Calculated properties

Calculations on MnSnNBi (space group P3m1) with r²SCAN (remark: not the ground state) yield an electronic density of states near the Fermi level (within about 0.2 eV) of 0.363 states/eV per atom, a mean Fermi velocity ⟨v_F⟩ of 5.496 10⁵ m/s, a spin polarisation near the Fermi level of 6.49 % and a largest atomic spin magnetic moment of 4.071 Bohr magnetons.